First-principles data

Formula, Space group, Theory, Result
RuAs3O9, P-1, r²SCAN, elastic stiffness constant C24 -3.6 GPa; elastic stiffness constant C25 -10.9 GPa; elastic stiffness constant C26 -1.0 GPa; elastic stiffness constant C34 12.5 GPa; elastic stiffness constant C35 -12.3 GPa; elastic stiffness constant C36 -4.4 GPa
BaLaMg4Pt2, Amm2, r²SCAN, interband ε_2 at 3 eV 9.2; interband ε_2 at 5 eV 4.7
cesium actinium plutonium sulfide (Cs2AcPuS4), P2/m, r2SCAN+rVV10, net magnetic moment μ 0.62 μ_B/atom
intermetallic Zr5In6, Immm, r²SCAN, number of electrons in occupied 4d states per Zr atom 3.2; barycentre of the filled part of the Zr 4d band referenced to the Fermi energy -1.63 eV; number of electrons in occupied 5s states per In atom 1.1; barycentre of the filled part of the In 5s band referenced to the Fermi energy -6.10 eV; number of electrons in occupied 5p states per In atom 2.2; barycentre of the filled part of the In 5p band referenced to the Fermi energy -2.80 eV
intermetallic Pd12InSn3, P4/mmm, r²SCAN, bare Drude plasma energy 3.26 eV; minimum unscreened ħω_p over polarizations 2.87 eV; plasmonic quality factor −ε_1/ε_2 at 633 nm 0.34; fraction of incident sunlight absorbed by an opaque specimen 36 %; light transmittance τ_v of a 10 nm layer 16 %; width of the energy range where the principal components of Re ε differ in sign 0.00 eV
intermetallic Ca2Mg3Au2In, Cm, r²SCAN, optical reflectivity R at 450 nm 65 %; optical reflectivity R at 550 nm 62 %; optical reflectivity R at 633 nm 58 %; optical reflectivity R at 650 nm 58 %
intermetallic SrCu2ZnGa, Imm2, r²SCAN, interband ε_2 at 3 eV 6.0; interband ε_2 at 5 eV 4.9
intermetallic Ba5In4Ga, P4/mmm, r²SCAN, Bader partial charge averaged over Ba sites 1.13 e; Bader partial charge averaged over In sites -1.13 e; Bader partial charge averaged over Ga sites -1.17 e
silver rhodium bromide (Ag6RhBr12), R-3, r2SCAN+rVV10, net magnetic moment μ 0.00 μ_B/atom
CeSnOS2, P4/nmm, r²SCAN, shortest Ce–O bond length 2.33 Å; shortest Sn–S bond length 2.54 Å
LaNi2PtB, Imma, r²SCAN, bare Drude plasma energy 2.14 eV; minimum unscreened ħω_p over polarizations 1.94 eV; lowest bulk plasmon energy 10.16 eV; plasmonic quality factor −ε_1/ε_2 at 633 nm 0.08; fraction of incident sunlight absorbed by an opaque specimen 43 %; light transmittance τ_v of a 10 nm layer 25 %
rubidium protactinium uranium oxide (Rb3PaU2O9), P-3m1, HSE06, calculated electronic band gap 3.88 eV
intermetallic MgAu8Zn2, C2/m, r²SCAN, shortest Au–Zn bond length 2.67 Å; shortest Mg–Au bond length 2.79 Å
CeHPo, P-6m2, r²SCAN, enthalpy of formation -1.19 eV per atom
NaLa(NH2)4, Cc, HSE06, calculated electronic band gap 4.13 eV
Na2AsS2, C2/m, r²SCAN, volume-normalized absorption cross section of a small nanosphere in water (400–700 nm) 11 μm²/μm³; volume-normalized absorption cross section of a small nanosphere in water (700–1350 nm) 13 μm²/μm³
intermetallic Ca2ZnSn, P21/m, r²SCAN, Fermi-level DOS including spin-orbit effects 0.06 per eV per atom
intermetallic TiCo2Rh, P4/mmm, r²SCAN, enthalpy of formation -0.37 eV per atom
intermetallic ScPtZn, Cmcm, r²SCAN, number of electrons in occupied 3d states per Sc atom 1.9; barycentre of the filled part of the Sc 3d band referenced to the Fermi energy -2.36 eV; number of electrons in occupied 5d states per Pt atom 9.1; barycentre of the filled part of the Pt 5d band referenced to the Fermi energy -3.70 eV; number of electrons in occupied 3d states per Zn atom 10; barycentre of the filled part of the Zn 3d band referenced to the Fermi energy -7.53 eV
V5W7, C2/m, r²SCAN, ρ × λ (worst axis) 9.15 ×10⁻¹⁶ Ω m²
intermetallic Pt9InAl2, P4/mmm, r²SCAN, average Bader volume per Pt atom 17.7 Å³; average Bader volume per In atom 12.8 Å³; average Bader volume per Al atom 5.1 Å³
intermetallic CoNi8, I4/mmm, r²SCAN, volume-normalized absorption cross section of a small nanosphere in water (400–700 nm) 12 μm²/μm³; volume-normalized absorption cross section of a small nanosphere in water (700–1350 nm) 3.4 μm²/μm³
NH4CdBr3, Pnma, r2SCAN+rVV10, shortest N–H bond length 1.02 Å; shortest H–Br bond length 2.39 Å; shortest Cd–Br bond length 2.69 Å
GaAl2B28, P1, HSE06, calculated electronic band gap 0.12 eV